Q: What does SOGGA give for La6BiSe5(010) in C2/m, No. 12 (thickness t = 19.5 Å) (remark: doubtful: it includes the strain energy of another functional's geometry)?
A: The surface energy is 1.0 J/m2.

Q: What does DFT-r2SCAN give for Mg8N4H3F in R-3m, No. 166 (remark: doubtful: the cell and its end members may not have kept one structure)?
A: The energy of mixing from Mg2NF and Mg2NH in the Fd-3m structure is 3.083 meV/atom.

Q: What does HSE12 give for the (11-20) surface of Cs2AgAuTe2 in P-6m2 (4.7 Å film)?
A: The computed smallest direct gap is 2.790 eV.

Task: estimate the DFT-r2SCAN result for Pb substituting for Cu (site 1 of 2) in Cu4Ga3AlO8 in P2/m (1 in 8).
Answer: substitution energy 1.4 eV

Q: What does DFT-r2SCAN give for VZrCN(11-20) in R-3m, No. 166 (thickness t = 7.7 Å)?
A: The work function is 3.0 eV.

Q: What does DFT-r2SCAN give for ilmenite-type ZnGeO3 in R-3, No. 148?
A: The computed widest gap near the Fermi level is 3.194 eV and the computed gap between filled and empty levels is 3.194 eV.

Task: estimate the DFT-r2SCAN result for ordered AuCuAl0.5In1.5Te4 in C2, No. 5.
Answer: density 6.411 g/cm³, mean distance to the nearest neighbour 2.653 Å, lattice constant a 8.879 Å, lattice constant b 12.57 Å, lattice constant c 8.878 Å and β of the conventional cell 90.00 °

Task: estimate the DFT-PBEsol result for a molybdenum substitutional on hafnium (8-fold site) in Hf5Si3 in P-31m, No. 162 (on 1 of 30 sublattice sites).
Answer: density of states within about 0.4 eV of the Fermi level 0.483 states/eV per atom

Task: estimate the DFT (LDA) result for Sc2CoSi2(010) in C2/m, No. 12 (thickness t = 7.8 Å).
Answer: density of states within about 0.2 eV of the Fermi level 0.951 states/eV per atom

Task: estimate the DFT-PBEsol result for Zr2V3Ru(10-10) in P63/mmc, No. 194 (thickness t = 4.5 Å).
Answer: density of states within about 0.2 eV of the Fermi level 1.542 states/eV per atom

Task: estimate the DFT-r2SCAN result for a hafnium substitutional on titanium in TiV5W2 in I4/mmm, No. 139 (on 1 of 4 sublattice sites).
Answer: substitution energy 0.7 eV

Task: estimate the DFT-PBEsol result for a neutral scandium-on-platinum antisite defect (4-fold site) in La2ScPt3Si4 in P-4m2, No. 115 (30-atom supercell, referenced to the pure elements).
Answer: formation energy 1.8 eV